NiI2 adsorbed on Al-terminated NiAl(100) / rev-vdW-DF2 / nearest surface Al distance from adsorbate Ni 2.39 Å / shortest Ni-Ni bond length at the adsorbate/surface interface 2.67 Å / nearest surface Al distance from adsorbate I 2.71 Å / length of the Ni–I bond in the adsorbed state 2.60 Å